Calculated properties

## HfW5N6 (space group P-6m2)
PBEsol results
C33: 559.9 GPa
C44: 102.0 GPa
Poisson's ratio ν_H in the Hill approximation: 0.332
longitudinal wave speed c_L in a polycrystal: 5.892 km s⁻¹
shear sound speed (polycrystalline): 2.954 km s⁻¹
Debye characteristic temperature from elastic data: 453.9 K

## MgCuZn (space group Imma, No. 74), +2% uniaxial strain along [100]
SevenNet-0 (machine-learned potential) results
atomic volume: 15.4 Å3/atom